Simulation summary

r2SCAN gives S transport along the (112̄4)/[11̄00] symmetric tilt grain boundary in hexagonal close-packed Ru (remark: this method missed its lab check; may depend on the cell's width) an activation energy in the easiest direction minus the bulk value of -1.03 eV and an activation enthalpy of s·δ·Dgb relative to volume diffusion, lowest-energy direction of -3.40 eV.

HSE06 predicts that the Ca_Ga–S_N pair in Ga1 N1 (charge +1, spin 1/2, about Cs symmetry, nucleus: Ca with 4 N at 2.18 to 2.53 Å and 1 S at 2.53 Å, part of the defect, 2.22 Å from the atom with the most spin) (remark: the isotropic part lacks core polarization) has a ⁴³Ca principal hyperfine constant A1 (smallest in magnitude) of -4.11 MHz, a principal ⁴³Ca hyperfine coupling of middle magnitude of -4.38 MHz and a principal ⁴³Ca hyperfine coupling largest in magnitude of -27.8 MHz.

r2SCAN+rVV10//rev-vdW-DF2 gives MoH2(EtCp)2 adsorbed on Mo(110) precovered with 9.1 NH per nm² (1.75 nm² cell) (remark: the same calculation in rev-vdW-DF2 missed its lab check on clean surfaces; the layer rearranges into a higher form than its reference, and a lower one may exist; an adsorbate's ring lies on the surface, and has nearly left its metal; the layer has a lower arrangement that the search missed) an adsorption energy E_ads (negative = bound) of -2.82 eV.

rev-vdW-DF2 gives CH4 adsorbed on Si-terminated CoSi2(111) precovered with 5.4 CH3 per nm² (1.12 nm² cell) (remark: the surface itself rearranges) a q_ads (Bader) of -0.01 e, a work function change upon adsorption, ΔΦ of -0.04 eV and a highest-frequency harmonic mode of the adsorbate of 3054 cm^-1.

HSE06 predicts that the point defect N_C in C [Fd3̄m] (spin magnetic moments of 0 and 1 μB in charge states +1 and 0, respectively) has a total mass-weighted distortion ΔQ (+1/0) of 1.43 amu^½ Å and a largest atom displacement on changing charge state, +1/0 of 0.25 Å.

HSE06 ΔSCF on r2SCAN geometries predicts that the O atom (of those within 4 Å) whose 1s level changes most at an O vacancy holding one H (charge -1; with two electrons trapped on metals) in amorphous In-Zn mixed oxide with a molar In-to-Zn ratio of 2:1 (remark: not checked against measurements; a learned potential made the glass; most sites may ionize in a larger cell; some sites aren't minima in HSE06; some sites include a lasting rearrangement of the glass; most sites are probably less stable than at charge +1) has a 1σ spread of the O 1s core-level binding-energy shift over 22 sites of 0.42 eV.

r2SCAN gives the 24 In atoms in amorphous In-Ga mixed oxide with a molar In-to-Ga ratio of 1:2 (defect-free, melt-quenched sample 7) (remark: not checked against measurements; a learned potential made the glass) a site-to-site standard deviation of the initial-state indium 1s core-level shift of 0.30 eV, a most negative initial-state In 1s XPS chemical shift from the mean binding energy of -0.54 eV and a largest positive deviation of the initial-state In 1s core-electron binding energy (CEBE) from its mean over the atoms of 0.55 eV.

r2SCAN+rVV10//rev-vdW-DF2 predicts that the NbSi₂(101̄2) surface reaction SiH₃N(CH₃)₂* → SiH₂N(CH₃)₂* + H* (Si-terminated slab, 13.7 at./nm² of preadsorbed Si) (periodic surface cell of 1.53 square nanometres) (remark: the same calculation in rev-vdW-DF2 missed its lab check on clean surfaces' barriers; the layer has a lower arrangement that the search missed; the barrier may be too high, as the path starts above the reactants' lowest state) has an apparent activation barrier, referenced to the gas-phase reactant of -0.10 eV.